Calculated properties

DFT-r2SCAN gives SrCaPtGa (Amm2) an interband contribution to ε2 at 0.5 eV of 43, an interband contribution to ε2 at 0.75 eV of 38, an interband contribution to ε2 at 1 eV of 22, an interband contribution to ε2 at 1.25 eV of 14, an interband contribution to ε2 at 1.5 eV of 13 and an interband contribution to ε2 at 2 eV of 9.6.

r2SCAN+rVV10 gives Cm(NO3)(SO4)·3H2O (P21/m) a S quadrupolar coupling constant CQ (absolute value) of 1.04 MHz and a S NQR frequency ν_NQR (highest line) of 0.531 MHz.

DFT-r2SCAN predicts that LaY2Ni9 (R-3m) has a volume scaling exponent of the magnetic moment of 3.34 and a bulk modulus B of 136 GPa.

r2SCAN shifted to the HSE06 gap predicts that BaMnS3 (Pnma) has an index of refraction along a at a wavelength of 589 nm of 3.90, a refractive index for 589 nm light polarised parallel to the b-axis of 3.28 and a refractive index along the c axis at 589 nm of 3.15.